First-principles data

Crystal; System; Method; Remark; Infrared intensity (per cell, field normal to the surface) [km/mol]
clean, 2×1-reconstructed (001) face of silicon; "band of the bend of SiH bonded to two Cl and Si (the lower in wavenumber of 2 such; one mode per cell) at the reacting site after the step SiH2Cl2(g) → SiHCl2* + H* (at the two atoms of one dimer (bare Si and bare Si)), 2.4 nm² cell"; r2SCAN+rVV10; "not checked against measurements; this method's intensities are noisy on Si and Ge, and weak ones by twofold or more; the product may have lower forms"; 75
Q³ α-cristobalite SiO2(101) surface (4.9 SiOH nm⁻²); "band of the O-H stretch of hydrogen-bonded OH bonded to Si (the lower in wavenumber of 2 such; one mode per cell) at the reacting site after the step Hf-O-H* + SiCl4 → Hf-O-SiCl3* + HCl (earlier: HfCl4 binds at O-H and loses Cl as HCl, then H2O replaces the grafted group's Cl with OH, releasing HCl (three times)), 1.6 nm² cell"; rev-vdW-DF2; "not checked against measurements; the product may have lower forms"; 95